Si replacing Se in MgSe8Zn7 (F-43m, No. 216) (ordered alloy, 16e site, CN = 4 (Zn), mean bond 2.47 Å) was studied in r2SCAN (remark: the spin is unsure), where its unpaired electron number in the q = +4 state equals 0.0, its unpaired electron number in the q = +2 state equals 0.0, its unpaired electron number in the q = 0 state equals 2, its unpaired electron number in the q = -1 state equals 1, its unpaired electron number in the q = -2 state equals 0.0 and its μ_Si in the PAW sphere at defect charge state q = 0 equals 0.35 μB.
Within r2SCAN, In replacing Hf in HfO4Zr (Cmmm, No. 65) is found to have an unpaired electron number in the q = +1 state of 0.0.
Mn replacing Mg in MgO2Zn (Pmc2_1, No. 26) (ordered alloy) was studied in r2SCAN, where its unpaired electron number in the q = +3 state equals 2, its unpaired electron number in the q = +2 state equals 3, its unpaired electron number in the q = +1 state equals 4, its unpaired electron number in the q = 0 state equals 5, its μ_Mn in the PAW sphere at defect charge state q = +3 equals 1.80 μB and its μ_Mn in the PAW sphere at defect charge state q = +2 equals 2.74 μB.
Pt replacing Nb in B-Nb2O5 was studied in r2SCAN (remark: a lower state may be missing; the spin is unsure), where its unpaired electron number in the q = -2 state equals 1, its unpaired electron number in the q = -3 state equals 0.0 and its μ_Pt in the PAW sphere at defect charge state q = -2 equals 0.41 μB.